Simulation summary

tetragonal rutile vanadium dioxide by BLYP → density of states within about 0.2 eV of the Fermi energy 0.502 states/eV per atom, degree of spin polarisation around EF 89.94 %, max. atomic spin moment ms 0.821 μB
Co2SiGe in Pmc2_1, #26 by DFT (PBE) → cell volume per atom 12.4 Å3/atom
CsInCl4 in P42/nmc, at 2 GPa by HSE06 hybrid DFT → calculated VBM–CBM gap 5.08 eV
HgSTe4 in Pmmn, #59 by DFT (PBEsol) (remark: doubtful) → density of states within about 0.4 eV of the Fermi energy 0.637 states/eV per atom
In6Se in R-3m, #166 by MACE-MPA-0 (machine-learned potential) → lowest q = 0 optical phonon frequency ν_opt (minus sign if imaginary) 12.27 cm⁻¹
GaAsP2Se6 in R3 by DFT-LDA → E_form -0.07 eV atom⁻¹
double perovskite Rb2AgSbBr6 by DFT (PBEsol) → calculated smallest valence-to-conduction band gap at the same k-point 1.832 eV
hafnium oxide in Pca2_1, #29 by DFT (PBE) (remark: doubtful: it includes the strain energy of another functional's geometry) → E − E(P21/c) 26.28 meV atom⁻¹
ZnGa6SiN8 in Pm, #6, at p = 12 GPa by DFT (PBEsol) → first-shell N bond distance (max.) 2.044 Å, dilatation ΔV/V -5.406 %
SiWO5 in I4mm, #107, at p = 8 GPa by DFT (PBEsol) (remark: doubtful) → CBM effective mass 1.02 m₀
CSi2 in P3m1 by DFT (PBEsol) (remark: doubtful: it includes the strain energy of another functional's geometry) → E_form 0.48 eV atom⁻¹
MgSnO2 in P4mm, #99 by rev-vdW-DF2 → hole conductivity effective mass (directional harmonic mean) 1.719 m₀
silica in P2_13, #198 by PBE0@PBE → calculated VBM–CBM gap 8.17 eV [experiment: SiO2 (phase not stated): band gap 9.0 eV (300 K)]
Ca2AlSb in Amm2 by DFT (PBEsol) → E_form -0.61 eV atom⁻¹
Mn5Co4Pt in P4/mmm by PET-OMat-S (machine-learned potential) → E_form -0.11 eV atom⁻¹
In2NP in P3m1, #156 by DFT (PBE) → cell volume per atom 21.0 Å3/atom